DFT results

Q: What does vdW-DF2 give for Ni2AgPb [I4/mmm] (remark: doubtful: it includes the strain energy of another functional's geometry)?
A: The E_form is 0.38 eV per atom.

Task: estimate the MS-PBEl result for Ti3Nb3Si2 [Pmm2] ((1,1) superlattice).
Answer: E_form -0.31 eV per atom

Q: What does HSE06 give for ordered Ti3Te0.5S0.5 [Amm2] ((1,1) superlattice)?
A: The E_form is -0.63 eV per atom.

Q: What does r2SCAN give for ZrTaSiGe3 [Pmm2] ((1,1) superlattice)?
A: The E_form is -0.24 eV per atom.